DFT results

trigonal CaH2S2 (P-3m1, no. 164) | vdW-DF | volume 20.8 Å³/atom
tetragonal Pt2Si3 (P-4c2, no. 116) | PBEsol | volume 15.3 Å³/atom
orthorhombic Ti2BiSb3 (Fmm2, no. 42), (001) in-plane biaxial strain of -0.5% | HSE06 | density of states within about 0.2 eV of the Fermi level 0.206 states/eV per atom
Ti2AlC MAX phase (P63/mmc), +3% biaxial strain in the (10-10) plane | PBEsol+DMFT | largest lasting moment of a d shell in the paramagnet 0.057 μB | largest instantaneous moment of a d shell 1.553 μB | mass enhancement of the quasiparticles 1.108
FeV2TeS5 (Cm) | rVV10 | lattice constant a 12.55 Å | lattice constant b 3.168 Å | lattice constant c 9.697 Å | density 4.283 g/cm³ | mean distance to the nearest neighbour 2.350 Å | β of the conventional cell 116.3 °
orthorhombic WB4 (Immm, no. 71), under +3.38% shear between [100] and [010] | TM | theoretical band gap 0.00 eV
X2-Y2SiO5 (C2/c, no. 15), (001) in-plane biaxial strain of +1% | SevenNet-l3i5 (machine-learned potential) | energy relative to the unstrained cell 1.859 meV/atom | mean in-plane stress, positive in tension 2.111 GPa
trigonal Ge3Si2C (P3m1, no. 156), uniaxial [0001] strain of -1.5% | r²SCAN | mean transverse strain 0.241 %
rhombohedral MgMnRh2 (R-3m, no. 166) | PBEsol+DMFT | largest lasting moment of a d shell in the paramagnet 3.732 μB | largest instantaneous moment of a d shell 3.875 μB
hexagonal TiCr2TaC2 (P6_3/mmc, no. 194) | optB88-vdW | density of states within about 0.4 eV of the Fermi level 0.825 states/eV per atom
orthorhombic Ni10SnSiSe4 (Cmmm, no. 65), uniaxial [001] strain of -2.4% | r2SCAN+rVV10 | lattice constant a 5.158 Å | lattice constant b 17.98 Å | lattice constant c 5.000 Å | density 7.517 g/cm³ | mean distance to the nearest neighbour 2.359 Å | shortest distance from Ni to its first shell of neighbours 2.314 Å
orthorhombic Cr3C2 (Cmcm, no. 63), under biaxial strain of +3% in the (001) plane, other dimensions fixed | HSE12 | density of states within about 0.2 eV of the Fermi level 0.400 states/eV per atom
C6H5BrN2 (P-1), at 4 GPa | EV93 (remark: doubtful) | hole mass (harmonic mean over directions) 6.136 m_e
orthorhombic MoCu (Pmma, no. 51), keeping the MoIr lattice | PBEsol | density of states within about 0.2 eV of the Fermi level 0.767 states/eV per atom | mean Fermi velocity 3.783 10⁵ m/s
BaZrTi2O7 (C2) | optB88-vdW (remark: doubtful) | hole mass (harmonic mean over directions) 2.872 m_e
TiSSe, freestanding sheet, uniaxially strained in-plane by +2%, normal to a shortest lattice vector | HSE06 (remark: doubtful: the step to a band edge, which was taken from another method's bands, may not hold here) | theoretical band gap 0.00 eV
orthorhombic Fe5Ni6Al (Immm, no. 71), uniaxial [001] strain of +1.5% | HSE06 | theoretical band gap 0.00 eV
trigonal HfW2S8 (P-3m1, no. 164) | r2SCAN+D3(BJ) | formation energy -0.67 eV/atom
trigonal V2CrRuN4 (P3m1, no. 156) | PBEsol | density of states within about 0.2 eV of the Fermi level 0.603 states/eV per atom
tetragonal SrY3Mg4 (P4/mmm, no. 123), keeping the SrCa3Mg4 lattice | HSE06 | density of states within about 0.2 eV of the Fermi level 0.873 states/eV per atom
Be2CuScTe4 (Fmm2) | SevenNet-0+D3(BJ) (machine-learned potential) | volume 25.6 Å³/atom
SnPb2TeO4Br2 (Amm2), +2.4% biaxial strain in the (100) plane | r2SCAN+SOC | volume 21.1 Å³/atom
Ba3Al2GeSi (C2/c) | PET-OMat-S (machine-learned potential) | formation energy -0.41 eV/atom
monoclinic In2AlF6 (C2/m, no. 12) | PBEsol | refractive index at 193 nm 1.405 | extinction coefficient at 193 nm 1.023 | lowest optical phonon at the zone centre (negative if imaginary) 68.15 cm⁻¹